Computed values

We ran HSE on the neutral Sn_Ge defect (site 1 of 5) in SnGe11 (P31m, no. 157) (36-atom supercell) and found that its calculated occupied-unoccupied gap is 0.170 eV. We ran mBEEF on PdAg2F5 (P-1, no. 2) and found that its calculated occupied-unoccupied gap is 0.000 eV. We ran HSE on Si substituting for P in In5P2AsSb2 (Cm) (1 in 6) and found that its calculated occupied-unoccupied gap is 0.000 eV. When the neutral V_Te defect (site 2 of 2) in MoSeTe (P-3m1, no. 164) (36-atom supercell) is calculated with TASK, the calculated occupied-unoccupied gap is 0.068 eV.